At the r²SCAN level, O in fcc Rh (at the Σ3 (111)[1-10] coherent twin STGB) (interstitial, 3.2 solute atoms per nm²) (remark: the solute's site lies off the boundary plane) shows a d_min(O-Rh) of 1.91 Å, a net atomic charge of the O solute from Bader analysis of -0.87 e and a Δδn (normal expansion, relative to clean GB) of 0.24 Å.